Computed values

crystal, case, method, remark, oxygen K-edge photoabsorption cross section at peak 1 of 3 [Mb], oxygen K-edge photoabsorption cross section at peak 2 of 3 [Mb], O K-edge NEXAFS cross section at the 3rd of 3 maxima [Mb]
InGaZnO₄ quenched into the amorphous state at 270 K ps⁻¹, "O atom (neighbours Ga at 1.91 Å (which has 4 O), Zn at 1.97 Å (4 O), Zn at 2.05 Å (5 O), In at 2.63 Å (6 O); 1.75 Å from the defect) at an O vacancy (charge +2; the missing O was bonded to 1 In, 1 Ga and 1 Zn; nearest metals Ga at 1.7 Å, Zn at 2.4 Å, In at 2.9 Å, Zn at 3.1 Å and In at 3.6 Å), 1 eV broadening, energy scale calibrated to ZnO's measured peak", r2SCAN with a full core hole, not checked against measurements; a learned potential made the glass; the structure isn't a minimum in HSE06, 0.96, 0.97, 0.51